{"formula": "Mg3HgBe4F16", "sg": "P-4, No. 81", "xc": "r2SCAN", "bulk elastic modulus [GPa]": 93}
{"formula": "NaBe6Br13", "sg": "R-3, No. 148", "xc": "r2SCAN+rVV10", "bulk elastic modulus [GPa]": 16}
{"formula": "Mn5Fe2", "sg": "C2/c, No. 15", "xc": "r2SCAN", "bulk elastic modulus [GPa]": 92}
{"formula": "ZnMo2O4", "sg": "C2/c", "xc": "r2SCAN+U", "bulk elastic modulus [GPa]": 149}
{"formula": "Cs8Mg3Cd9Te4S12", "sg": "Pc, No. 7", "xc": "r2SCAN+rVV10", "bulk elastic modulus [GPa]": 25}
{"formula": "AlGe2As", "sg": "P222_1, No. 17", "xc": "r2SCAN+rVV10", "bulk elastic modulus [GPa]": 71}
{"formula": "PbAl2O4", "sg": "Ama2, No. 40", "xc": "r2SCAN", "bulk elastic modulus [GPa]": 74}
{"formula": "Y3Ni13Ru2", "sg": "Cmmm, No. 65", "xc": "r2SCAN", "bulk elastic modulus [GPa]": 157}
{"formula": "KY2CuS4", "sg": "Cmcm", "xc": "r2SCAN", "bulk elastic modulus [GPa]": 58}
{"formula": "Sc2HfGe3", "sg": "Cmcm, No. 63", "xc": "r2SCAN", "bulk elastic modulus [GPa]": 109}
{"formula": "NaLa(CN2)2", "sg": "I422, No. 97", "xc": "r2SCAN", "bulk elastic modulus [GPa]": 85}
{"formula": "Ti6GaC", "sg": "R-3, No. 148", "xc": "r2SCAN", "bulk elastic modulus [GPa]": 128}